{"formula": "tungsten at the Σ7 (321)[1̄11] symmetric tilt grain boundary in fcc copper", "case": "one solute atom per 0.96 nm²", "xc": "r2SCAN meta-GGA", "remark": "not checked against measurements", "free-surface segregation energy from a substitutional site in bulk Cu (negative if bound) (solute left where the cleavage finds it) [eV]": 0.48}
{"formula": "Sb at the Cu/TiN coincidence phase boundary with (111) planes facing each other and Ti-terminated TiN", "case": "one solute atom per 0.66 nm², matched at 4:3 surface cells, rotated by 30°, TiN strained by -2.4% and -2.4%", "xc": "r2SCAN meta-GGA", "remark": "not checked against measurements; an idealized interface, with no sites tried inside the TiN; the conductor would break within itself first", "free-surface segregation energy from a substitutional site in bulk Cu (negative if bound) (solute on the TiN fracture surface) [eV]": -2.64}